Simulation summary

Formula, Space group, Functional, Result
Li2Au, Fm-3m, PBEsol, bulk modulus 31 GPa
NiAs-type MgPo, P6₃/mmc, r²SCAN+rVV10, "a-axis lattice thermal conductivity at 300 K (r2SCAN, phonon BTE) 1.83 W m⁻¹ K⁻¹; κ_L along b at 300 K (r2SCAN, phonon BTE) 1.83 W m⁻¹ K⁻¹; r2SCAN BTE lattice thermal conductivity along c at 300 K 2.86 W m⁻¹ K⁻¹; MFP below which phonons contribute 50% of κ_lat at 300 K (r²SCAN, BTE) 13.4 nm; isotopically pure average lattice thermal conductivity at 300 K (r2SCAN, BTE) 2.18 W m⁻¹ K⁻¹; Γ_4ph/Γ_total of heat-carrying phonons at 300 K (r2SCAN, BTE) 14.3 %"
GaAlTe₅ (gallium aluminum telluride), Cm, HSE06, calculated energy band gap 1.1 eV
Ag₆PbSnGe₆Si₂P₁₂, Cm, r2SCAN, G 38 GPa; tensile modulus 98 GPa